Calculated properties

Compound & Symmetry & Theory & Remark & Result \\
\hline
hexagonal GaHf$_{4}$N$_{2}$(20$\bar{2}$1) surface & P6$_{3}$/mmc, no. 194 & DFT-r2SCAN & - & surface energy γ 1.94 J/m² \\
Y2NpS3 & I4/mmm & DFT-r2SCAN & - & largest local moment 3.59 μB; J$_{s}$ 0.00 T; absolute spin polarisation at the Fermi level 0.00 %; ferromagnetic stabilization energy relative to the lowest competing magnetic order -97 meV per magnetic atom \\
tetragonal ZnNd$_{4}$S$_{3}$ & I4/mmm, no. 139 & DFT-r2SCAN & - & excess of the DOS just below E$_{F}$ over the DOS just above E$_{F}$ -8.8 %; DOS on the side of E$_{F}$ with fewer states 0.35 per eV per atom \\
SrMgH4 & Cmc21 & DFT-r2SCAN & - & calculated E$_{g}$ 3.19 eV \\
rhombohedral C$_{6}$H$_{12}$PN$_{3}$ & R3m, no. 160 & DFT-r2SCAN & - & magnetic moment per atom 0.00 Bohr magnetons per atom \\
orthorhombic TaScC & Pmmn, no. 59 & DFT-r2SCAN & - & B$_{0}$ 135 GPa \\
cubic NiMg$_{3}$O$_{4}$ & Pm$\bar{3}$m, no. 221 & r²SCAN+U+rVV10 & - & enthalpy of formation -2.61 eV/atom \\
Mn2Al3 & P4132 & DFT-r2SCAN & - & magnetic moment per atom 0.00 Bohr magnetons per atom \\
MnTi2S6 & P-3m1 & the RPA on a reaction (on r²SCAN's orbitals, with some energies from r²SCAN) & from its rivals & RPA average voltage vs. Li down to 0.05 V 1.49 V \\
tetragonal Al$_{3}$FeSc$_{4}$ & P4/mmm, no. 123 & DFT-r2SCAN & - & density 3.53 g/cm^3; energy above the lowest-energy combination of other phases 33 meV/atom; D(E$_{F}$) 0.46 per eV per atom \\
triclinic Zr$_{23}$S$_{32}$(0 0 1) surface & P1, no. 1 & DFT-r2SCAN & - & surface energy γ 0.53 J/m² \\
tetragonal AlAgGeTe$_{4}$ & I$\bar{4}$, no. 82 & an optimally tuned hybrid (PBE-based, with a spin-orbit correction) & - & calculated E$_{g}$,dir − E$_{g}$,fund (OT hybrid functional) 0.48 eV \\